- InTe2Y [R-3m, rhombohedral]: r2SCAN, from the elastic constants longitudinal sound speed of a polycrystal 3.26 km/s, shear sound speed of a polycrystal 1.92 km/s, Debye temperature from the elastic constants 192 K
- B2Fe5 [C2/c, monoclinic], (42-1) slab: r2SCAN meta-GGA work function 4.50 eV
- CSnV2 MAX phase: r2SCAN meta-GGA bulk modulus 138 GPa
- CuInS5Zn3 [P1, triclinic]: AMSET without the carriers' screening of phonons (r2SCAN's bands fitted to HSE06's, with spin-orbit coupling) share of polar phonons in the pure crystal's scattering of electrons at 600 K 96 %, ratio of the best axis's peak power factor with electrons at 600 K by AMSET to the worst axis's at that doping 1.2, peak power factor with electrons at 600 K by AMSET along the best axis 4.8 μW/(cm K²), conductivity with 10¹⁹ electrons per cm³ at 600 K by AMSET 104 S/cm, mobility with 10¹⁹ electrons per cm³ at 600 K by AMSET 65 cm²/(V s)
- Ge3P4 [P-43m, cubic], temperature: 800, grain: 20: Boltzmann equation in the hybrid HSE06 mean lattice thermal conductivity at 800 K by the Boltzmann equation in HSE06 8.58 W/(m K), lattice thermal conductivity in its worst direction at 800 K by the Boltzmann equation in HSE06 8.58 W/(m K), ratio of the best direction's lattice thermal conductivity to the worst's at 800 K by the Boltzmann equation in HSE06 1.00, mean width of the phonons, as a share of their frequency, at 800 K by the Boltzmann equation in HSE06 1.05 %, share of the lattice thermal conductivity that is tunnelling between modes at 800 K by the Boltzmann equation in HSE06 1.86 %, mean lattice thermal conductivity in grains of 20 nm at 800 K by the Boltzmann equation in HSE06 3.44 W/(m K)
- O4PbSn [I-4, tetragonal]: r2SCAN meta-GGA volume 21.2 Å³/atom
- Nb2As3 [C2/m]: r2SCAN meta-GGA volume 19.4 Å³/atom
- Cd2O3Sr [Immm, orthorhombic]: evGW0 computed band gap 1.57 eV
- CsHg2Se4Tl [I222, orthorhombic]: an optimally tuned hybrid (PBE-based, with a spin-orbit correction) computed excess of the least direct gap over the band gap, by the optimally tuned hybrid 0.14 eV
- Ge2Te3 [R-3]: rev-vdW-DF2 density 5.35 g/cm³, energy above competing phases 101 meV/atom
- Al4LaLu [F-43m, cubic]: r2SCAN+rVV10, quasi-harmonic to first order thermal pressure coefficient at 300 K by r2SCAN 2.68 MPa/K, mean Grüneisen parameter at 300 K by r2SCAN with dispersion forces 1.43, mean linear thermal expansion at 300 K by r2SCAN with dispersion forces 11.53 10⁻⁶/K
- HgMgO2 [R-3m, rhombohedral]: r2SCAN meta-GGA mean electron effective mass 0.49 m_e
- In3Te2 [R-3m, rhombohedral], (01-18) slab: r2SCAN+rVV10 surface energy 0.40 J/m2
- Ag2LaMg4 [P42/mnm, tetragonal], (221) slab: r2SCAN meta-GGA surface energy 0.90 J/m2
- chalcopyrite GeMgP2, (110) slab: r2SCAN meta-GGA ionization energy 5.67 eV
- InNi6Ta [P4/mmm, tetragonal]: r2SCAN+rVV10 density 11.09 g/cm³, energy above competing phases -16 meV/atom, cohesive energy 5.27 eV/atom, states at Fermi level 0.12 per eV per atom